DFT-r2SCAN predicts that the Li_Al–Li_Al complex in w-AlN (energetically preferred configuration in each charge state) (remark: the spin is unsure; not checked against measurements) has a relaxation volume in charge state -1 with the Fermi level at the valence band maximum of 8.8 Å^3, a defect relaxation volume in charge state -1 at E_F = E_CBM of 2.0 Å^3, a formation energy shift per percent of tensile biaxial (001) strain, q = -1, at E_F = E_V of -241 meV/%, a minimum ∂E_form/∂ε over orientations, uniaxial tension along [100] with lateral relaxation, charge state -1, Fermi level at E_v of -147 meV/% and a maximum strain derivative of the defect formation energy over orientations, uniaxial tension along [100], charge state -1, Fermi level at the VBM of 30 meV/%.